First-principles data

With PBE+D4, we obtain for In8Al3GaP12 (P1) (remark: doubtful: it includes the strain energy of another functional's geometry) a formation enthalpy of -0.31 eV atom⁻¹.